Calculated properties

Task: estimate the PBE result for sodium bismuth oxide (NaBiO3) (space group R3c).
Answer: calculated band gap 0.55 eV
Experimentally, NaBiO3 (R-3) has a band gap of 2.6 eV.

Task: estimate the PBE result for a two-dimensional structure of ordered Ga2Se1.5Te1.5 (remark: doubtful).
Answer: electron affinity χ 4.41 eV

Task: estimate the PBEsol result for ordered Mg0.25Zn0.75S (space group P3m1).
Answer: min. optical phonon freq. at Γ (imag. as negative) 49.25 1/cm, average ε_∞ 5.499, mean long-wavelength refractive index 2.345 and signed birefringence (n_ε − n_ω) -0.007

Task: estimate the r2SCAN result for SrAl2HfO6 (space group R32).
Answer: volume 10.2 A^3/atom